DFT results

SrLaNi2P2 (P-3m1) / DFT-r2SCAN / volume: 19.5 Å³/atom
Ag3NbS4 (Pmn21) / DFT-r2SCAN / volume: 23.4 Å³/atom
MoCoNi2 (Cmcm) / DFT-r2SCAN / volume: 11.6 Å³/atom
C12H17N3O7 (P-1) / r2SCAN+rVV10 / volume: 8.7 Å³/atom
Sr2Au7In (P-4m2) / DFT-r2SCAN / volume: 23.1 Å³/atom
SrGe3 (I4/mmm) / DFT-r2SCAN / volume: 22.8 Å³/atom
La5Sn2Ge2 (Cmce) / DFT-r2SCAN / volume: 31.4 Å³/atom
Y2Pt3In5 (Cmc21) / DFT-r2SCAN / volume: 21.5 Å³/atom